Calculated properties

[optB88-vdW//r²SCAN+rVV10] bare Cu(100) surface, reaction [C4H9S]* + Hf(NMe2)4 → NMe2* + [C4H9S]Hf(NMe2)3 (Hf(NMe2)4 = tetrakis(dimethylamido)hafnium) at a full inhibitor layer of butanethiol (bound by BuSH → C4H9S* + ½ H2; 5.9 per nm²), less one molecule per cell,, 1.01 nm² cell (remark: not checked against measurements; a surface atom is drawn up, over an unknown barrier; an inhibitor lifts off the surface, over an unknown barrier; from a constrained structure, not a true saddle; the reference layer relaxed to a lower form): apparent activation energy relative to the separated reactants = 1.36 eV, activation energy from the adsorbed state = 2.30 eV
[rev-vdW-DF2//r²SCAN+rVV10] bare W(110) surface, reaction Mo(PhEt)2 → C16H19Mo* + H* (by C-H scission; Mo(PhEt)2 = bis(ethylbenzene)molybdenum) at a full inhibitor layer of butanethiol (bound by BuSH → C4H9S* + ½ H2; 6.1 per nm²), less one molecule per cell,, 1.48 nm² cell (remark: not checked against measurements; a structure isn't fully relaxed; an unconfirmed saddle; the reference layer relaxed to a lower form): apparent activation energy relative to the separated reactants = 1.38 eV, inhibitor-induced shift in transition-state energy (inhibited minus uninhibited surface, each at its best site) = 4.63 eV
[r²SCAN+rVV10] bare Mo(110) surface, reaction Al(iBu)3 → Al(iBu)2* + iBu* (Al(iBu)3 = triisobutylaluminium) at a full inhibitor layer of aniline (bound by aniline → C6H6N* + ½ H2; 2.6 per nm²), less one molecule per cell,, 1.54 nm² cell (remark: not checked against measurements): apparent activation energy relative to the separated reactants = -1.47 eV, activation energy from the adsorbed state = 0.43 eV, inhibitor-induced shift in transition-state energy (inhibited minus uninhibited surface, each at its best site) = 1.46 eV, energy change of reaction from isolated reactants to adsorbed products = -1.95 eV
[ωB97M-V//r²SCAN+rVV10] a-HfO2 with an OH site density of 6.7 sites/nm², reaction Hf(NMe2)4 → HfC8H24N4(H)* (in which the surface's O-H bond parts, with what it took from the surface in brackets; Hf(NMe2)4 = tetrakis(dimethylamido)hafnium) at a full inhibitor layer of isopropanol (bound by iPrOH + OH* → C3H7O* + H2O; 5.0 per nm²), 1.19 nm² cell (remark: not checked against measurements; one patch of a glass that a learned potential made): apparent activation energy relative to the separated reactants = 1.22 eV, activation energy from the adsorbed state = 2.08 eV